Compound & Space group & System & Functional & Result \\
\hline
Sc2AsSe & R-3m & (0001) surface, ending in half a plane of Se over Sc & r2SCAN meta-GGA & outer atoms move out from slab middle (Se) -0.07 Å \\
Au₂Gd₅Sb & I4/mcm & (101) slab, terminated by a half-occupied layer of Gd, with Gd and Au beneath & r2SCAN meta-GGA & outer atoms move out from slab middle (Gd) -0.23 Å \\
NaCl-type tin selenide & - & (111) slab, terminated by a half-occupied layer of Sn, with Se beneath & r²SCAN+rVV10 & outer atoms move out from slab middle (Sn) -0.28 Å \\
AuTh₂ & I4/mcm & (101) slab, Th-terminated, with Au beneath & r2SCAN meta-GGA & outer atoms move out from slab middle (Th) -0.19 Å \\
ottemannite Sn2S3 & Pnma & (101) surface, ending in Sn over half a plane of S and 2 S & r²SCAN+rVV10 & outer atoms move out from slab middle (Sn) -0.14 Å \\
AlPSe₄ & P-42c & (001) slab, terminated by 2 Se, with AlP beneath & r²SCAN+rVV10 & outer atoms move out from slab middle (Se) 0.02 Å \\
CrRh₃ & Pm-3m & (110) slab, terminated by a half-occupied layer of Rh, with CrRh beneath & r2SCAN meta-GGA & outer atoms move out from slab middle (Rh) -0.15 Å \\
Co₃Ga₂La & P6/mmm & (10-10) slab, terminated by a half-occupied layer of Co, with Co beneath & r2SCAN meta-GGA & outer atoms move out from slab middle (Co) -0.30 Å \\
CeIn₄Pd & Cmcm & (112) slab, In-terminated, with Pd and CeIn₂ beneath & r2SCAN meta-GGA & outer atoms move out from slab middle (In) -0.01 Å \\
alpha-manganese bismuth & - & (0001) slab, terminated by a half-occupied layer of Bi, with Mn beneath & r2SCAN meta-GGA & outer atoms move out from slab middle (Bi) 0.06 Å \\
CuGeHf & Pnma & (001) slab, Cu-terminated, with Ge beneath & r2SCAN meta-GGA & outer atoms move out from slab middle (Cu) -0.06 Å \\
Ni₃Se₄Te₂ & C2/m & (100) slab, Te-terminated, with Ni beneath & r2SCAN meta-GGA & outer atoms move out from slab middle (Te) -0.07 Å \\